Calculated properties

Cr-Mn-Al compound CrMnAl2 (space group P4mm), (110) slab, thickness t = 4.1 Å; optB86b-vdW (remark: doubtful: it includes the strain energy of another functional's geometry); surface energy: 2.48 J/m²